Calculated properties

Compound, Case, Functional, Remark, Result
dissociation of [Cu(C10H13N2O8)]⁻ into [Cu(C10H12N2O8)]²⁻ and H⁺ in water, "ligand, in any protonation state: ethylenediaminetetraacetate", r2SCAN-D4/SMD//B3LYP-D4 with no outer waters and a literature proton hydration energy, the same calculation in ωB97M-V/SMD missed its lab check; the method's mean absolute error on like measurements is 4.0 log units, pKa (25 °C) 4.2
formation of neutral [Pb(C2H4NO2)(OH)(H2O)] plus H2O and H⁺ from the [Pb(C2H4NO2)(H2O)3]⁺ cation in water, "ligand, in any protonation state: glycinate", ωB97M-V/SMD//B3LYP-D4 with no outer waters and a literature proton hydration energy, this method missed its lab check; the method's mean absolute error on like measurements is 4.1 log units, pKa (25 °C) 6.0; standard reaction Gibbs energy at 25 °C 34.0 kJ mol⁻¹
Ge(C2H4NO2)2(OH)2(aq) + H2O = Ge(C2H4NO2)2(OH)3⁻ + H⁺, "ligand, in any protonation state: glycinate", r2SCAN-D4/SMD//B3LYP-D4 with no outer waters and a literature proton hydration energy, the same calculation in ωB97M-V/SMD missed its lab check; the method's mean absolute error on like measurements is 4.0 log units, pKa (25 °C) 12.8
H⁺ release from aqueous [Fe(C2HO4)(H2O)4]⁺ to form dissolved [Fe(C2O4)(H2O)4], "ligand, in any protonation state: oxalate", ωB97M-V/SMD//B3LYP-D4 with 12 explicit outer waters, this method missed its lab check; the method's mean absolute error on like measurements is 1.6 log units, pKa (25 °C) -0.2; standard reaction Gibbs energy at 25 °C -1.4 kJ mol⁻¹
loss of H⁺ from the neutral complex [La(C6H5O7)(H2O)6] to give [La(C6H5O7)(OH)(H2O)5]⁻ in water, "ligand, in any protonation state: citrate", ωB97M-V/SMD//B3LYP-D4 with 12 explicit outer waters, this method missed its lab check; the method's mean absolute error on like measurements is 1.6 log units, pKa (25 °C) 12.3; standard reaction Gibbs energy at 25 °C 70.2 kJ mol⁻¹
the aqueous equilibrium [Cd(H3SiO4)(H2O)5]⁺ ⇌ [Cd(H3SiO4)(OH)(H2O)4] + H⁺, "ligand, in any protonation state: silicate", PBE0-D3(BJ)/SMD//B3LYP-D4 with 12 explicit outer waters, the same calculation in ωB97M-V/SMD missed its lab check; the method's mean absolute error on like measurements is 2.2 log units, pKa (25 °C) 9.1
the aqueous equilibrium [Zn(C2H6O7P2)(H2O)4] ⇌ [Zn(C2H5O7P2)(H2O)4]⁻ + H⁺, "ligand, in any protonation state: 1-hydroxyethane-1,1-diphosphonate", ωB97M-V/SMD//B3LYP-D4 with no outer waters and a literature proton hydration energy, this method missed its lab check; the method's mean absolute error on like measurements is 4.1 log units, pKa (25 °C) 4.8; standard reaction Gibbs energy at 25 °C 27.5 kJ mol⁻¹
the aqueous equilibrium [MoO2(C6H5O2)2] + H2O ⇌ [MoO2(C6H4O2)(C6H5O2)(H2O)]⁻ + H⁺, "ligand, in any protonation state: catecholate", ωB97M-V/C-PCM//B3LYP-D4 with no outer waters and a literature proton hydration energy, the same calculation in ωB97M-V/SMD missed its lab check, pKa (25 °C) -2.6
loss of H⁺ from the neutral complex [Au(NO3)(H2O)] to give [Au(NO3)(OH)]⁻ in water, "ligand, in any protonation state: nitrate", PBE0-D3(BJ)/SMD//B3LYP-D4 with no outer waters and a literature proton hydration energy, the same calculation in ωB97M-V/SMD missed its lab check; the method's mean absolute error on like measurements is 4.1 log units, pKa (25 °C) 4.3
the aqueous equilibrium [Mg(SO4)(H2O)5] ⇌ [Mg(SO4)(OH)(H2O)4]⁻ + H⁺, "ligand, in any protonation state: sulfate", ωB97M-V/SMD//B3LYP-D4 with 12 explicit outer waters, this method missed its lab check; the method's mean absolute error on like measurements is 1.6 log units, pKa (25 °C) 9.9; standard reaction Gibbs energy at 25 °C 56.4 kJ mol⁻¹
the aqueous equilibrium [Au(C6H5N3)(H2O)3]³⁺ ⇌ [Au(C6H5N3)(OH)(H2O)2]²⁺ + H⁺, "ligand, in any protonation state: benzotriazole", PBE0-D3(BJ)/SMD//B3LYP-D4 with no outer waters and a literature proton hydration energy, the same calculation in ωB97M-V/SMD missed its lab check; the method's mean absolute error on like measurements is 4.1 log units, pKa (25 °C) -17.1
formation of neutral [CeF3(OH)(H2O)3] plus H2O and H⁺ from the [CeF3(H2O)5]⁺ cation in water, -, ωB97M-V/SMD//B3LYP-D4 with 12 explicit outer waters, this method missed its lab check; the method's mean absolute error on like measurements is 1.6 log units, pKa (25 °C) 4.3; standard reaction Gibbs energy at 25 °C 24.7 kJ mol⁻¹
the aqueous equilibrium [Zn(CH2N5)(H2O)5]⁺ ⇌ [Zn(CH2N5)(OH)(H2O)3] + H2O + H⁺, "ligand, in any protonation state: 5-aminotetrazolate", ωB97M-V/SMD//B3LYP-D4 with no outer waters and a literature proton hydration energy, this method missed its lab check; the method's mean absolute error on like measurements is 4.1 log units, pKa (25 °C) 7.1; standard reaction Gibbs energy at 25 °C 40.5 kJ mol⁻¹
B(C4H4O6)(OH)(aq) + H2O = B(C4H4O6)(OH)2⁻ + H⁺, "ligand, in any protonation state: L-tartrate", ωB97M-V/C-PCM//B3LYP-D4 with no outer waters and a literature proton hydration energy, the same calculation in ωB97M-V/SMD missed its lab check, pKa (25 °C) -2.3
the aqueous equilibrium [Ce(NO3)(H2O)7]²⁺ ⇌ [Ce(NO3)(OH)(H2O)6]⁺ + H⁺, "ligand, in any protonation state: nitrate", ωB97M-V/C-PCM//B3LYP-D4 with no outer waters and a literature proton hydration energy, the same calculation in ωB97M-V/SMD missed its lab check, pKa (25 °C) 1.3
the aqueous equilibrium [Pt(C5H7O2)(H2O)2]⁺ ⇌ [Pt(C5H7O2)(OH)(H2O)] + H⁺, "ligand, in any protonation state: acetylacetonate", PBE0-D3(BJ)/SMD//B3LYP-D4 with no outer waters and a literature proton hydration energy, the same calculation in ωB97M-V/SMD missed its lab check; the method's mean absolute error on like measurements is 4.1 log units; a structure keeps a stray imaginary mode, pKa (25 °C) 4.9